First-principles data

## WC-type NbN, pressurized to 2.5 GPa
PBEsol results
density of states within about 0.2 eV of the Fermi energy: 0.124 states/eV per atom
polycrystalline shear modulus in the Voigt-Reuss-Hill approximation: 233.1 GPa
aggregate Young's modulus Y (VRH): 572.1 GPa
C11: 619.8 GPa
C12: 230.1 GPa
C13: 156.6 GPa
experiment: NbN (hexagonal) at ambient pressure: Young's modulus 480 GPa; NbN (phase not stated) at ambient pressure: shear modulus 156 GPa (isotropic average)

## trigonal AlB5N6 (space group P3m1), pressurized to 10 GPa
r2SCAN-L results
mean atomic volume: 6.5 Å³ per atom

## tetragonal Ni3Sn (space group I4/mmm), biaxial ε_∥ = -3%, (110) plane
SOGGA results
lowest Γ-point phonon frequency excluding acoustic modes (imaginary reported as negative): 174.3 cm^-1

## monoclinic AgCdI3 (space group C2/m)
r2SCAN results
mean atomic volume: 36.7 Å³ per atom

## orthorhombic Si2GeP4 (space group Imma)
HISS results
mean atomic volume: 17.3 Å³ per atom

## orthorhombic Ag2HgPbS2Se2 (space group Fmm2)
r2SCAN results
calculated density: 6.463 g cm⁻³
average nearest-neighbour interatomic distance: 2.566 angstrom
length of lattice vector a: 8.337 angstrom
lattice constant b: 8.578 angstrom
c-axis length: 12.15 angstrom
⟨d⟩ from the Pb site to its 4 NNs: 2.623 angstrom

## half-Heusler TiIrAs (space group F-43m)
HSE06 results
calculated band-gap energy: 1.71 eV

## monoclinic CdZn4S2Te3 (space group Cm)
r2SCAN results
mean atomic volume: 25.8 Å³ per atom

## TiNb2Rh3 (space group P4/mmm)
PBEsol results
heat of formation: -0.55 eV/atom

## coesite (SiO2), biaxial ε_∥ = +1.2%, (100) plane
r2SCAN results
length of lattice vector a: 7.136 angstrom
lattice constant b: 12.55 angstrom
c-axis length: 7.220 angstrom
calculated density: 2.850 g cm⁻³
average nearest-neighbour interatomic distance: 1.615 angstrom
minimum distance from Si to its nearest neighbors: 1.609 angstrom
experiment: SiO2 (coesite, C2/c): a = 7.143, c = 12.36 Å (296 K, monoclinic setting with gamma = 120 deg, X-ray diffraction, on the paper's own axes); unstrained SiO2 (α tridymite, C2/c): density 2270 kg/m³

## trigonal AlAsSiSe (space group P3m1), +2% [11-20] uniaxial strain
HISS+SOC results
calculated minimum direct band gap: 2.560 eV

## tetragonal Sc10CuAu (space group I4/mmm)
r2SCAN results
calculated density: 4.262 g cm⁻³
average nearest-neighbour interatomic distance: 3.082 angstrom
mean radius of the first coordination shell around the scandium site: 3.249 angstrom

## Cs3RbS2 (space group P-4m2)
optPBE-vdW results
calculated minimum direct band gap: 1.771 eV

## hexagonal LuSc3B8 (space group P6/mmm)
HISS results
Θ_D (elastic): 955.0 K

## rhombohedral Be4ZnS5 (space group R3m)
SevenNet-l3i5+D3(BJ) (machine-learned potential) results
C44: 38.72 GPa
Poisson's ratio (Voigt–Reuss–Hill average): 0.288
polycrystalline longitudinal elastic wave velocity v_l: 7.214 km s⁻¹
speed of sound (shear waves, polycrystal): 3.938 km s⁻¹
Θ_D (elastic): 530.0 K

## monoclinic CaLa2TiO6 (space group C2/m)
PBEsol results
mean atomic volume: 13.3 Å³ per atom

## rhombohedral In3GaTe6 (space group R3)
r2SCAN results
density of states within about 0.2 eV of the Fermi energy: 0.139 states/eV per atom

## monoclinic CuAlTe2 (space group Pm)
r2SCAN+D3(BJ) results
heat of formation: -0.33 eV/atom

## AgCu2PS4 (space group Pmn21)
GW (G₀W₀@HSE06) results
calculated band-gap energy: 2.44 eV

## W2Ti2CuAl3 (space group P4mm)
PET-MAD-S 1.6 (machine-learned potential) results
K_0: 155 GPa

## BaMgPd2 (space group R-3m)
PBEsol results
remark: without LO-TO splitting
highest Γ-point phonon frequency: 284 cm^-1

## tetragonal Ta4NiCo (space group I422), +1.5% [001] uniaxial strain
EAM (force field) results
remark: without LO-TO splitting
highest Γ-point phonon frequency: 291 cm^-1

## rhombohedral Ca2Co3Au (space group R-3m), biaxial ε_∥ = -2%, (10-10) plane
PBEsol+DMFT results
long-time d-shell moment in the paramagnet (maximum over sites): 0.868 μ_B
largest instantaneous d-electron local moment: 1.568 μ_B
quasiparticle mass enhancement: 2.984

## cubic InSnSb (space group F-43m)
PET-OMat-S (machine-learned potential) results
lowest Γ-point phonon frequency excluding acoustic modes (imaginary reported as negative): 76.47 cm^-1